We ran r²SCAN on the cadmium mercury selenide CdHgSe₂ (R3m, no. 160) and found that its volume is 29.3 Å³/atom.